formula & space group & case & theory & remark & energy of formation [eV per atom] \\
\hline
BaTaO3 & Pm-3m & - & DFT-LDA & doubtful: it includes the strain energy of another functional's geometry & -3.30 \\
Mn3Fe3Sn2 & P-6m2, No. 187 & - & DFT (PBEsol) & - & 0.05 \\
ordered YAlSi0.5Ge0.5 & Amm2, No. 38 & superlattice with 1/1 periodicity & DFT (PBE) & - & -0.66 \\
ordered AlSb0.5As0.5 & Pmm2, No. 25 & superlattice with 3/3 periodicity & DFT (PBE) & - & -0.30 \\
CrSe2 & - & nanosheet & DFT-LDA & doubtful: it includes the strain energy of another functional's geometry & -0.24 \\
rhombohedral BiAlO3 & R3c, No. 161 & - & DFT (PBE) & - & -2.08 \\
RuPtNi2Si4 & Pm, No. 6 & - & revPBE & - & -0.53 \\
ordered ZnAl0.5In0.5PS & R3m, No. 160 & superlattice with 2/2 periodicity & DFT (PBEsol) & - & -0.56 \\
TaS2 & - & nanosheet & DFT-LDA & doubtful: it includes the strain energy of another functional's geometry & -1.22 \\
Nb2Mo2W2IrPt & P1, No. 1 & superlattice with 4/4 periodicity & r2SCAN meta-GGA & - & -0.19 \\
In2BiSbS4 & C2/m, No. 12 & - & DFT (PBEsol) & - & -0.34 \\
CuIr & P4/mmm, No. 123 & superlattice with 3/3 periodicity & PET-OMAD-S (machine-learned potential) & - & 0.04 \\
La2Br3Cl3 & P-3 & 2 + 2 superlattice & DFT (PBEsol) & - & -2.35 \\
RbLaZr2O6 & Amm2 & - & SevenNet-0 (machine-learned potential) & - & -3.16 \\
ordered Hf0.5Ti0.5C & C2/m, No. 12 & - & PET-OMat-S (machine-learned potential) & - & -0.89 \\
AuCuSn & I4/mmm, No. 139 & - & MACE-MPA-0 (machine-learned potential) & - & -0.09 \\
NaBiTe2 & I41/amd & - & r2SCAN meta-GGA & - & -0.60 \\
ordered Hf0.5Zr0.5V2 & F-43m, No. 216 & superlattice with 1/1 periodicity & r2SCAN meta-GGA & - & 0.07 \\
CoNi3Al4Si4 & Cm & 2 + 2 superlattice & r2SCAN meta-GGA & doubtful: it includes the strain energy of another functional's geometry & -0.46 \\
CrNiAs & Pmm2, No. 25 & - & DFT (PBEsol) & - & -0.10 \\
Zr6AlSn & Pm-3, No. 200 & - & rev-vdW-DF2 & doubtful: it includes the strain energy of another functional's geometry & -0.29 \\
SnPbSSe & P3m1, No. 156 & superlattice with 4/4 periodicity & PET-MAD-S 1.6 (machine-learned potential) & - & -0.50 \\
LaYGe4 & P6/mmm, No. 191 & superlattice with 1/1 periodicity & optB88-vdW & doubtful: it includes the strain energy of another functional's geometry & -0.57 \\
A15 Nb3Ga & Pm-3n & - & DFT (PBEsol) & doubtful: it includes the strain energy of another functional's geometry & -0.19 \\
FePtB2 & Pmc21, No. 26 & - & PET-OMat-S (machine-learned potential) & - & -0.08 \\
PdAuBi8 & C222, No. 21 & - & r2SCAN meta-GGA & - & 0.03 \\
ordered WHf0.5Ti0.5O4 & Pmmm, No. 47 & superlattice with 1/1 periodicity & r2SCAN meta-GGA & doubtful: it includes the strain energy of another functional's geometry & -2.67 \\
Mg2LiAu & R-3m, No. 166 & superlattice with 2/2 periodicity & SevenNet-l3i5 (machine-learned potential) & - & -0.41 \\
PbGeSe2Te & - & nanosheet & r²SCAN+SOC & doubtful: it includes the strain energy of another functional's geometry & -0.09 \\
Mg6SSe5 & Cm & - & PET-OMat-S (machine-learned potential) & - & -1.28 \\
MgCuO2 & P-6m2, No. 187 & - & SevenNet-0 (machine-learned potential) & - & -1.58 \\
CdCl2 & - & sheet & r²SCAN+D3(BJ) & - & -1.33 \\